Rb2MgCl2Br2 (space group I4/mmm)
functional: r2SCAN
volume: 31 Å³/atom

InAl3P2Sb2 (space group P3m1), (11-20) surface plane, 6.3 Å thick
functional: LDA
electron affinity: 4.7 eV

tantalum niobium tungsten selenide (TaNbW2Se8) (space group P3m1)
functional: PBEsol
density of states within about 0.4 eV of the Fermi level: 0.382 states/eV per atom

Ga6Al2P4Sb3As (space group Cm)
functional: OFR2
remark: doubtful: it includes the strain energy of another functional's geometry
formation energy: -0.3 eV/atom

Hg2Zn3S4Se (space group Cm)
functional: vdW-DF-cx
calculated smallest direct gap: 0.753 eV

In5GaP4Sb2 (space group Cm), Mg atom occupying an In lattice site (MgIn) (site 2 of 5), 1 in every 15 substituted
functional: r2SCAN
lattice constant a: 15.97 Å
lattice constant b: 4.185 Å
lattice constant c: 10.25 Å
mean distance from the doped site to its 4 nearest neighbours: 2.659 Å
change in volume per atom: -0.740 %

KEuSiS4 (space group P2_1/m)
functional: HSE12
largest spin moment on one atom: 6.143 μB

VPd9Zn2 intermetallic (space group P4/mmm), neutral vanadium-site vacancy (v_V), 48-atom supercell, referenced to the pure elements
functional: PET-OMat-S (machine-learned potential)
formation energy: 2.5 eV

KBiSSe (space group R3m), (11-20) surface plane, 8.3 Å thick
functional: r2SCAN+rVV10
surface energy: 0.4 J/m2

Sc4Ag2ZnGa intermetallic (space group R-3m), (11-20) surface plane, 9.5 Å thick
functional: r2SCAN
work function: 3.8 eV

Sc2Co3Al intermetallic (space group P6_3/mmc), (10-10) surface plane, 13.0 Å thick
functional: PBEsol
work function: 3.5 eV

NaBaGaF6 (space group P312), neutral Cu interstitial, 27-atom cell
functional: HSE06
largest shift of a host atom: 1.341 Å

KNaPH (space group P3m1), (11-20) surface plane, 14.9 Å thick
functional: HISS
remark: doubtful: it includes the strain energy of another functional's geometry
surface energy: 0.3 J/m2

In2Ga2N3As (space group Cm)
functional: PET-OMat-S (machine-learned potential)
remark: without LO-TO splitting
highest zone-center phonon: 521 cm-1

YNiSn (space group P-62m), (10-10) surface, 18.7 Å film
functional: LDA
work function: 3.5 eV

BiAsSe2Te (space group C2/m)
functional: rev-vdW-DF2
hole mass (harmonic mean over directions): 0.230 m_e

potassium sodium bismuth bromide (KNa2BiBr6) (space group R3), neutral K self-interstitial (K_i), 30-site supercell
functional: PBEsol
net spin moment of the cell: 1 μB
largest spin moment on one atom: 0.396 μB

Ga4N3As (space group Cm), Mg atom occupying a Ga lattice site (MgGa) (next to 3 N), 1 in every 16 substituted
functional: MACE-MPA-0 (machine-learned potential)
substitution energy: -0.7 eV

AgGa4Al3 intermetallic (space group P-1), neutral Al-site vacancy (VAl) (10-fold site), 32-site supercell
functional: PBEsol
mean outward shift of the defect site's first shell of neighbours: -0.108 Å

Cu5Co3Ni6 intermetallic (space group Cm)
functional: r2SCAN
density of states within about 0.4 eV of the Fermi level: 0.896 states/eV per atom
spin polarisation near the Fermi level: -64.38 %
largest spin moment on one atom: 1.980 μB

cadmium zinc telluride (CdZnTe2) (space group I-42d)
functional: r2SCAN
shear modulus (Hill average): 19.35 GPa
Young's modulus (Hill average): 50.80 GPa
elastic constant C11: 62.11 GPa
elastic constant C12: 37.26 GPa
elastic constant C13: 36.96 GPa
elastic constant C33: 59.91 GPa

tungsten boride (W3B2) (space group P4/mbm), (101) surface plane, 9.7 Å thick
functional: r2SCAN
surface energy: 3.5 J/m2

Fe2GeSi (space group P4/mmm), (110) surface plane, 5.9 Å thick
functional: PBEsol
mean distance to the nearest neighbour: 2.379 Å
distance between the film's outermost nuclei: 4.549 Å
shortest distance between two atoms: 2.346 Å

Hg3AsS4Br (space group P6_3mc), Cu atom occupying a Hg lattice site (CuHg), 1 in every 12 substituted
functional: PBEsol
substitution energy: 0.8 eV